ScHf3Zr2N6 (space group C2/m) by r²SCAN → shear modulus 168 GPa, Young's modulus 415 GPa, ν 0.23, ρ$_{calc}$ 10 g/cm³, bulk modulus of elasticity 261 GPa, universal elastic anisotropy (A$_{U}$) 0.22
K3UCl7 (space group Cm) by r2SCAN+U shifted to the HSE06 gap → refractive index in the long-wavelength limit 1.64, clamped-ion dielectric permittivity ε(∞) 2.69, index of refraction at 589 nm 1.67, long-wavelength birefringence 0.026, birefringence at 589 nm 0.032, Abbe number V$_{d}$ 32
Hg2ZnTe3 (space group Cc) by GW (G0W0 from HSE06) → calculated band-gap energy 0.8 eV
CeS2Br2 (space group C2/m) by r2SCAN+SOC → valence-band spin splitting 0.00 meV, VB spin-splitting coefficient α 0.00 eV Å, conduction-band spin splitting 0.00 meV, spin-splitting coefficient α for conduction electrons 0.00 eV Å
Ag$_{6}$Se$_{2}$ClF (space group R3) by r²SCAN → n(F 2p) per atom summed over filled states 5.7, fluorine 2p band centre (filled states only, valence band top at zero) -4.07 eV
Rb$_{2}$Tl$_{2}$Te$_{3}$ (space group C2/m) by r2SCAN+rVV10 → volume per atom 43 Å³ per atom
Cr$_{2}$MnRu (space group P4mm) by r²SCAN → magnetic moment 0.8 μ_B/atom
Pd2GaTe3 (space group P-3m1) by r2SCAN+rVV10 → unscreened intraband plasma energy 3.07 eV, lowest principal unscreened plasma frequency 2.82 eV, position of the lowest plasmon resonance 16.99 eV, −ε′/ε″ (633 nm) 0.53, solar absorptivity of the opaque material 33 %, visible transmittance T$_{vis}$ at a film thickness of 10 nm 20 %
VCrB (space group Cmcm) by r²SCAN → nearest-neighbour B–B distance 1.77 Å, nearest-neighbour V–B distance 2.22 Å, nearest-neighbour Cr–B distance 2.29 Å
Ti$_{3}$SbN (space group Cmcm) by r²SCAN → second-order elastic constant C$_{44}$ 56.9 GPa, second-order elastic constant C$_{55}$ 86.1 GPa, second-order elastic constant C$_{66}$ 103 GPa
U$_{2}$RuGa$_{8}$ (space group P4/mmm) by r²SCAN → real part ε$_{1}$ of the complex permittivity for 633 nm light 1.9, optical dielectric constant (imaginary part, 633 nm) 23
Cr3SnS8 (space group R-3m) by r²SCAN → electric field gradient V$_{zz}$ at Cr -1.95 ×10²¹ V/m², asymmetry parameter η of the Cr EFG tensor 0.45, abs(C$_{Q}$) for Cr 7.09 MHz, Cr NQR frequency ν$_{NQR}$ (highest line) 3.66 MHz, electric field gradient V$_{zz}$ at Sn -4.30 ×10²¹ V/m², asymmetry parameter η of the Sn EFG tensor 0.00